DFT-r2SCAN gives Mg3MoN4 (P21/m) a ΔHf of -0.96 eV per atom.